SnSi3C2Ge2 (space group Pmm2) was studied in r2SCAN (remark: doubtful: it includes the strain energy of another functional's geometry), where its E$_{f}$ equals 0.40 eV per atom.
Within r2SCAN, Y$_{2}$Sc$_{2}$GaN$_{5}$ (space group C2/m, monoclinic) (on the lattice of Y2Sc2InN5) is found to have an electron effective mass m* of 0.35 m_0.
BaSnS$_{2}$ (space group P2$_{1}$/c, monoclinic) was studied in HSE06@PBE, where its calculated minimum direct energy gap equals 2.484 eV. In experiments on BaSnS2 (P21/c), the band gap is 2.4 eV (monoclinic).
w-BN (space group P63mc) was studied in LDA, where its electron effective mass m* equals 0.41 m_0.